Computed values

An N atom (bonded to 4 Ga at 1.94 to 1.96 Å; 3.2 Å from the defect's centre; 6.1 Å into the GaN from the interface at the N face (000-1) of GaN) at an N vacancy (charge 0; spin moment 1 μB; 6.2 Å into the GaN from the interface at the N face (000-1) of GaN) in a stack of pseudomorphic Al0.25Ga0.75N on GaN(0001) was studied in HSE06 (remark: one small model of the interface; the alloy is an ordered stand-in), where its intrinsic-atomic-orbital (IAO) charge of N (ground state) equals -0.85 e.